At the r2SCAN level, fluorine substituting for oxygen in amorphous gallium zinc oxide with Ga:Zn = 1:2 (E$_{F}$ at the CBM, chemical potentials referenced to ½F$_{2}$ and ½O$_{2}$) (remark: a learned potential made the glass; not checked against measurements) shows a standard deviation of the defect formation energy across sites (q = +1) of 0.28 eV.
At the HSE06 ΔSCF level, a Ga atom (bonded to 4 O at 1.81 to 1.89 Å; 1.8 Å from the defect's centre; 4.4 Å into the amorphous InGaZnO4 from the interface) at a Ga vacancy with added 3 H (charge 0; 3.0 Å into the amorphous InGaZnO4 from the interface) in a stack of amorphous InGaZnO$_{4}$ capped with amorphous SiO$_{2}$ (remark: atoms' shifts narrowly missed their lab check; one small model of the interface; includes a wider rearrangement of the stack; an unsure alignment; atoms move off their sites) shows a ΔBE(Ga 2p) vs. the interior mean of defect-free amorphous InGaZnO$_{4}$ of 0.40 eV.
According to DD-PBE0 on HSE06 geometries, the Hf$_\text{Al}$-S$_\text{N}$ associate in wurtzite AlN in P6$_{3}$mc, #186 (charge 0, spin 1, about C3v symmetry, nucleus: Al with 4 N at 1.84 to 1.91 Å, 3.2 Å from the atom with the most spin, mean of 6 alike) (remark: the sign means little, as η is near 1) has a ²⁷Al nuclear quadrupole coupling constant (NQCC) of -3.49 MHz.
According to r2SCAN, Bi$_\text{Ga}$ in wurtzite GaN in P6$_{3}$mc, #186 (in the q = +2 charge state) has an off-center displacement of Bi of 0.02 angstrom.
According to HSE06, Si$_\text{Hf}$ in ordered Hf$_{0.5}$Zr$_{0.5}$O$_{2}$ in Pc, #7 (spin state with total moment 0 μB for defect charge 0 and 1 μB for defect charge -1, metastable form of the defect at charge 0) (remark: such values missed their lab check) has a reorganization energy in charge state 0, from the optimized geometry of charge state -1 of 2.10 eV, an electron–phonon coupling strength (Huang–Rhys factor) in charge state 0, from the geometry of charge state -1 of 46, an effective phonon energy at charge 0, 0/-1 configuration coordinate of 42 meV and an effective phonon energy at charge -1, 0/-1 configuration coordinate of 26 meV.
According to LAK ΔSCF on r2SCAN geometries, an In atom (neighbours O at 2.14, 2.17, 2.24, 2.25 and 2.40 Å; H at 1.72 Å; nearest metal Ga at 3.11 Å; 1.72 Å from the defect) at interstitial H (charge -1; as H on metal; nearest metals In at 1.7 Å, Ga at 2.3 Å, Ga at 2.7 Å, Ga at 2.9 Å and Ga at 3.0 Å) in amorphous InGaO_x (In/Ga = 1/5) (remark: not checked against measurements; a learned potential made the glass; usually not the lowest form at this charge; includes a lasting rearrangement of the glass; without the cell's charged background, about 0.2 eV higher per unit of positive charge) has a ΔBE(In 3d) relative to the In mean in the defect-free film of -0.60 eV.
According to rev-vdW-DF2, MoF$_{3}$ on Si-precovered (17.7 nm⁻²), Si-terminated Mo$_{3}$Si(110) (simulation cell of 1.35 nm² in the surface plane) (remark: this method missed its lab check on clean surfaces; an adsorbed state may be short-lived; the search may have missed a lower arrangement of the layer) has an adsorption energy ΔE$_{ads}$ (exothermic negative) of -3.06 eV and a change in adsorption energy relative to the clean surface (positive = weaker binding) of 0.74 eV.
According to HSE06-D3(BJ)//r2SCAN+rVV10, the etch step (*Si)GeCl3 + *Si-Cl → *Si-*Si + GeCl4(g), where the two that stay were already bonded before the step (GeCl4 leaving, with a neighbour's Cl; once the site has reacted with 2 HCl) on dimerized Si$_{0.5}$Ge$_{0.5}$(100)-(2×1) with all dimer atoms singly capped by chlorine (at the germanium atom originally bound to chlorine at 2.15, 2.15 and 2.15 Å and to silicon at 2.43 Å, with the 2.43 Å bond being cleaved, 1.22 nm² slab model) (remark: includes the strain of a crowded layer; its k-points omit Γ, so the gap may be too wide; may include the relief of strain in an etched pit; one random arrangement of the alloy) has a computed electronic gap of the thin product slab (surface states included, no gas-phase products present) of 1.51 eV, an E$_{HOMO}$ of the reacted slab (E$_{vac}$ = 0, any gas product removed) of -6.53 eV and an E$_{LUMO}$ − E$_{vac}$ of the slab (after the step, any gaseous product desorbed) of -5.02 eV.
According to r2SCAN, one He atom captured by the Si monovacancy in WSi$_{2}$ in I4/mmm, #139 (helium with 9 Si and 5 W in its coordination shell) (remark: not checked against measurements) has a vacancy trapping energy of interstitial helium neglecting zero-point energy (positive when trapping is favorable) of 3.83 eV and an interstitial He–vacancy binding energy including zero-point energy (positive = attractive) of 3.87 eV.
According to PBEsol, hcp Ru (11$\bar{2}$4)[1$\bar{1}$00] symmetric tilt grain boundary containing Ag (Γ = 1/0.65 atoms/nm²) (remark: the same calculation in r2SCAN missed its lab check) has an E$_{seg}$ at the most favorable segregation site, relative to a substitutional site in bulk Ru (negative if bound) of -1.20 eV.
At the PBEsol ΔSCF on r2SCAN+rVV10 geometries level, a surface N atom (bonded to 3 Si; 2.0 Å below the adsorbate-free surface's top heavy atom; one of 2 alike) beside reacted AlMe3 (split into CH3Al (on N) and 2 × CH3 (on Si)) on bare (10$\bar{1}$0) face of beta-Si$_{3}$N$_{4}$ (adsorption density 0.76 nm⁻²) (remark: its lab check passed, but had no case like this; other products may be lower) shows a N 1s binding energy (referenced to the vacuum level of the adsorbate-free surface, calibrated to one measured line) of 403.51 eV and a ΔBE(N 1s) vs. the substrate peak of -0.15 eV.
At the HSE06 level, a Si atom (bonded to 3 Si at 2.35 to 2.39 Å and 1 As at 2.45 Å; bonded to the added As; 0.9 Å into the Si from the interface) at a Si dangling bond (backed by two O and one Si) with As in place of the Si (charge 0; 1.5 Å into the amorphous SiO2 from the interface) in a stack of SiO$_{2}$-on-silicon system with (110) substrate orientation (remark: one small model of the interface) shows an IAO atomic charge of silicon in the electronic ground state of -0.15 e.